Calculated properties

With transition-state theory on r2SCAN+rVV10, we obtain for the reaction O-H* + PH2(tBu) → O-PH(tBu)* + H2 (PH2(tBu) = (tert-butyl)phosphine) on amorphous Al$_2$O$_3$ with 7.2 OH/nm² (1.11 nm² cell, gas at 10 Pa) (remark: this method missed its lab check on sticking probabilities; a lower path may exist; one patch of a glass that a learned potential made; the slab has a lower form; with estimated vibrations) a base-10 logarithm of the per-site net rate in s⁻¹ at 150 °C, assuming no competing reactions of -19.7, a base-10 logarithm of the per-site net rate in s⁻¹ at 250 °C, assuming no competing reactions of -16.2, a base-10 logarithm of the per-site net rate in s⁻¹ at 350 °C, assuming no competing reactions of -13.8 and a base-10 logarithm of the per-site net rate in s⁻¹ at 450 °C, assuming no competing reactions of -12.1.
Calculations on the reaction OH* + HCOOH → O2CH* + H2O on amorphous SiO$_2$ with 4.1 OH/nm² (1.45 nm² cell, gas at 10 Pa) with transition-state theory on ωB97M-V//r2SCAN+rVV10 (remark: r2SCAN+rVV10 missed its lab check on sticking probabilities; a higher saddle may lie on the way; an unconfirmed saddle; one patch of a glass that a learned potential made; other bonds change too; the slab has a lower form; with estimated vibrations) yield a base-10 logarithm of the per-site net rate in s⁻¹ at 150 °C, assuming no competing reactions of -2.3, a base-10 logarithm of the per-site net rate in s⁻¹ at 250 °C, assuming no competing reactions of -2.1, a base-10 logarithm of the per-site net rate in s⁻¹ at 350 °C, assuming no competing reactions of -1.9 and a base-10 logarithm of the per-site net rate in s⁻¹ at 450 °C, assuming no competing reactions of -1.8.
With transition-state theory on r2SCAN+rVV10, we obtain for the reaction HfCl4 → HfCl3* + Cl* at a full inhibitor layer of acetic acid (bound by AcOH → C2H3O2* + ½ H2; 7.6 per nm²) on bare Ru(0001) slab (1.57 nm² cell, gas at 10 Pa) (remark: not checked against measurements; the inhibitors move aside, over an unknown barrier; the product can fall back, so it assumes a further step that takes 1 s; with estimated vibrations) a base-10 logarithm of the per-site net rate in s⁻¹ at 150 °C, assuming no competing reactions of -24.9, a base-10 logarithm of the per-site net rate in s⁻¹ at 250 °C, assuming no competing reactions of -22.7 and a base-10 logarithm of the per-site net rate in s⁻¹ at 350 °C, assuming no competing reactions of -21.1.
With transition-state theory on ωB97M-V//r2SCAN+rVV10, we obtain for the reaction Mo(NtBu)2(NMe2)* + H2 → MoH(NtBu)(NHtBu)(NMe2)* on amorphous Si3N4 with 4.3 NH2 and 4.3 NH per nm², carrying the product of N-H* + Mo(NtBu)2(NMe2)2 → N-Mo(NtBu)2(NMe2)* + HNMe2 (2.33 nm² cell, gas at 10 Pa) (remark: not checked against measurements; its edge-sharing tetrahedra may be unusually reactive; one patch of a glass that a learned potential made; the product can fall back, so it assumes a further step that takes 1 s; the slab has a lower form; with estimated vibrations) a base-10 logarithm of the per-site net rate in s⁻¹ at 150 °C, assuming no competing reactions of -14.6, a base-10 logarithm of the per-site net rate in s⁻¹ at 250 °C, assuming no competing reactions of -14.0, a base-10 logarithm of the per-site net rate in s⁻¹ at 350 °C, assuming no competing reactions of -13.7 and a base-10 logarithm of the per-site net rate in s⁻¹ at 450 °C, assuming no competing reactions of -13.4.
Calculations on the reaction WCl5 → WCl4* + Cl* at a full inhibitor layer of acetylacetone (enol) (bound by Hacac → C5H7O2* + ½ H2; 2.7 per nm²), less one molecule per cell, on bare W(110) slab (1.48 nm² cell, gas at 10 Pa) with transition-state theory on optB88-vdW//r2SCAN+rVV10 (remark: not checked against measurements; the product can fall back, so it assumes a further step that takes 1 s; with estimated vibrations) yield a base-10 logarithm of the per-site net rate in s⁻¹ at 250 °C, assuming no competing reactions of -2.7, a base-10 logarithm of the per-site net rate in s⁻¹ at 400 °C, assuming no competing reactions of -2.1 and a base-10 logarithm of the per-site net rate in s⁻¹ at 550 °C, assuming no competing reactions of -1.7.
With transition-state theory on HSE06-D3(BJ)//r2SCAN+rVV10, we obtain for the reaction O-H* + Hf(NMe2)4 → O-Hf(NMe2)3* + HNMe2 (Hf(NMe2)4 = tetrakis(dimethylamido)hafnium) at a full inhibitor layer of butylamine (bound by BuNH2 + OH* → C4H10N* + H2O; 4.2 per nm²) on amorphous HfO$_2$ with 6.7 OH/nm² (1.19 nm² cell, gas at 10 Pa) (remark: not checked against measurements; a surface atom is drawn up, over an unknown barrier; an unconfirmed saddle; one patch of a glass that a learned potential made; with estimated vibrations) a base-10 logarithm of the per-site net rate in s⁻¹ at 150 °C, assuming no competing reactions of -28.4, a base-10 logarithm of the per-site net rate in s⁻¹ at 250 °C, assuming no competing reactions of -24.0 and a base-10 logarithm of the per-site net rate in s⁻¹ at 350 °C, assuming no competing reactions of -21.0.